Simulation summary

formula	symmetry	case	method	remark	barrier for electrons from InP by HSE06 at the most stable face [eV]
Co1 La1 N3	C2/m	(001) surface	band alignment (HSE06, as a correction to r2SCAN+rVV10)	about 1.4 eV more on a face of like energy	0.58